Simulation summary

r²SCAN predicts that interstitial Mn in Si2N2O [Cmc21] (in the lowest form on its migration path) (remark: the supercell may bias an open shell's anisotropy; not checked against measurements) has a lowest principal value of the elastic dipole (positive if it expands the crystal) (charge +2, Fermi level at the valence band top) of -10.0 eV, a middle principal value of the elastic dipole (positive if it expands the crystal) (charge +2, Fermi level at the valence band top) of -8.8 eV and a highest principal value of the elastic dipole (positive if it expands the crystal) (charge +2, Fermi level at the valence band top) of -6.8 eV.
r²SCAN predicts that boron at the beryllium position (B_Be) in bromellite (BeO) (most stable geometry for each charge state) (remark: not checked against measurements) has a lowest principal value of the elastic dipole (positive if it expands the crystal) (charge +1, Fermi level at the valence band top) of -5.3 eV, a middle principal value of the elastic dipole (positive if it expands the crystal) (charge +1, Fermi level at the valence band top) of -5.3 eV and a highest principal value of the elastic dipole (positive if it expands the crystal) (charge +1, Fermi level at the valence band top) of 1.2 eV.
HSE predicts that an oxygen–zirconium divacancy (V_O–V_Zr) in HfZrO4 [Pc, no. 7] (chemically ordered alloy, most stable configuration at every charge state) (remark: the supercell may bias an open shell's anisotropy; not checked against measurements) has a lowest principal value of the elastic dipole (positive if it expands the crystal) (charge -3, Fermi level at the valence band top) of 0.7 eV, a middle principal value of the elastic dipole (positive if it expands the crystal) (charge -3, Fermi level at the valence band top) of 12.7 eV and a highest principal value of the elastic dipole (positive if it expands the crystal) (charge -3, Fermi level at the valence band top) of 15.1 eV.
GGA-PBEsol gives titanium at the lanthanum position next to a lanthanum vacancy (Ti_La–V_La) in hexagonal La2O3 (in the lowest-lying minimum on its diffusion path) (remark: not checked against measurements) a lowest principal value of the elastic dipole (positive if it expands the crystal) (charge -2, Fermi level at the valence band top) of -6.9 eV, a middle principal value of the elastic dipole (positive if it expands the crystal) (charge -2, Fermi level at the valence band top) of -4.2 eV and a highest principal value of the elastic dipole (positive if it expands the crystal) (charge -2, Fermi level at the valence band top) of 2.4 eV.
r²SCAN gives interstitial Ta in diamond cubic Si [Fd-3m] (in the lowest form on its migration path) (remark: this method missed its lab check) a lowest principal value of the elastic dipole (positive if it expands the crystal) (charge +1, Fermi level at the valence band top) of 5.2 eV, a middle principal value of the elastic dipole (positive if it expands the crystal) (charge +1, Fermi level at the valence band top) of 5.2 eV and a highest principal value of the elastic dipole (positive if it expands the crystal) (charge +1, Fermi level at the valence band top) of 5.5 eV.
r²SCAN predicts that a gallium-vacancy complex (Ga_Cu–V_Cu) in Cu (in the lowest-lying minimum on its diffusion path) (remark: a rival form or path lies close; the same calculation in PBEsol missed its lab check) has a lowest principal value of the elastic dipole (positive if it expands the crystal) of -1.5 eV, a middle principal value of the elastic dipole (positive if it expands the crystal) of -1.5 eV and a highest principal value of the elastic dipole (positive if it expands the crystal) of -1.2 eV.
HSE gives Al on Zn's site next to a vacancy of Zn in wurtzite ZnO [P63mc] (in its lowest form at each charge) (remark: not checked against measurements) a lowest principal value of the elastic dipole (positive if it expands the crystal) (charge +1, Fermi level at the valence band top) of 0.6 eV, a middle principal value of the elastic dipole (positive if it expands the crystal) (charge +1, Fermi level at the valence band top) of 1.9 eV and a highest principal value of the elastic dipole (positive if it expands the crystal) (charge +1, Fermi level at the valence band top) of 2.8 eV.
HSE gives antimony at the zirconium position (Sb_Zr) in monoclinic ZrO2 [P21/c, no. 14] (most stable geometry for each charge state) (remark: not checked against measurements) a lowest principal value of the elastic dipole (positive if it expands the crystal) (charge -1, Fermi level at the valence band top) of 9.5 eV, a middle principal value of the elastic dipole (positive if it expands the crystal) (charge -1, Fermi level at the valence band top) of 11.4 eV and a highest principal value of the elastic dipole (positive if it expands the crystal) (charge -1, Fermi level at the valence band top) of 15.5 eV.
HSE gives carbon at the oxygen position next to an oxygen vacancy (C_O–V_O) in α-Al2O3 (most stable geometry for each charge state) (remark: the supercell may bias an open shell's anisotropy; not checked against measurements) a lowest principal value of the elastic dipole (positive if it expands the crystal) (charge +1, Fermi level at the valence band top) of 7.7 eV, a middle principal value of the elastic dipole (positive if it expands the crystal) (charge +1, Fermi level at the valence band top) of 13.1 eV and a highest principal value of the elastic dipole (positive if it expands the crystal) (charge +1, Fermi level at the valence band top) of 16.4 eV.
HSE predicts that hydrogen at an interstitial site next to hydrogen at an interstitial site (H_i–H_i) in zinc blende ZnS [F-43m, no. 216] (most stable geometry for each charge state) (remark: the pair may not be bound; not checked against measurements) has a lowest principal value of the elastic dipole (positive if it expands the crystal) (charge +2, Fermi level at the valence band top) of 12.7 eV, a middle principal value of the elastic dipole (positive if it expands the crystal) (charge +2, Fermi level at the valence band top) of 13.0 eV and a highest principal value of the elastic dipole (positive if it expands the crystal) (charge +2, Fermi level at the valence band top) of 16.1 eV.
r²SCAN predicts that W on Ga's site in wurtzite GaN [P63mc] (in its lowest form at each charge) (remark: not checked against measurements) has a lowest principal value of the elastic dipole (positive if it expands the crystal) (charge +2, Fermi level at the valence band top) of 2.1 eV, a middle principal value of the elastic dipole (positive if it expands the crystal) (charge +2, Fermi level at the valence band top) of 9.9 eV and a highest principal value of the elastic dipole (positive if it expands the crystal) (charge +2, Fermi level at the valence band top) of 12.0 eV.
RPBE gives magnesium at the aluminum position (Mg_Al) in theta-CuAl2 (remark: not checked against measurements) a lowest principal value of the elastic dipole (positive if it expands the crystal) of 2.0 eV, a middle principal value of the elastic dipole (positive if it expands the crystal) of 2.3 eV and a highest principal value of the elastic dipole (positive if it expands the crystal) of 3.5 eV.
DD-r²SCAN predicts that hydrogen at an interstitial site next to the oxygen self-interstitial (H_i–O_i) in cubic Y2O3 (most stable geometry for each charge state) (remark: not checked against measurements) has a lowest principal value of the elastic dipole (positive if it expands the crystal) (charge -1, Fermi level at the valence band top) of 5.2 eV, a middle principal value of the elastic dipole (positive if it expands the crystal) (charge -1, Fermi level at the valence band top) of 7.0 eV and a highest principal value of the elastic dipole (positive if it expands the crystal) (charge -1, Fermi level at the valence band top) of 14.8 eV.
HSE predicts that antimony at the nitrogen position (Sb_N) in beta-Si3N4 (most stable geometry for each charge state) (remark: not checked against measurements) has a lowest principal value of the elastic dipole (positive if it expands the crystal) (charge +2, Fermi level at the valence band top) of 6.9 eV, a middle principal value of the elastic dipole (positive if it expands the crystal) (charge +2, Fermi level at the valence band top) of 43.8 eV and a highest principal value of the elastic dipole (positive if it expands the crystal) (charge +2, Fermi level at the valence band top) of 43.8 eV.
DD-r²SCAN gives N on O's site next to interstitial F in InGaZnO4 [P2/m] (with its cations ordered, in its lowest form at each charge) (remark: the pair may not be bound; the supercell may bias an open shell's anisotropy; not checked against measurements) a lowest principal value of the elastic dipole (positive if it expands the crystal) (charge -1, Fermi level at the valence band top) of 5.7 eV, a middle principal value of the elastic dipole (positive if it expands the crystal) (charge -1, Fermi level at the valence band top) of 11.3 eV and a highest principal value of the elastic dipole (positive if it expands the crystal) (charge -1, Fermi level at the valence band top) of 15.8 eV.
DD-r²SCAN gives zinc at the aluminum position next to a nitrogen vacancy (Zn_Al–V_N) in AlN (most stable geometry for each charge state) (remark: not checked against measurements) a lowest principal value of the elastic dipole (positive if it expands the crystal) (charge +2, Fermi level at the valence band top) of 7.1 eV, a middle principal value of the elastic dipole (positive if it expands the crystal) (charge +2, Fermi level at the valence band top) of 9.5 eV and a highest principal value of the elastic dipole (positive if it expands the crystal) (charge +2, Fermi level at the valence band top) of 22.9 eV.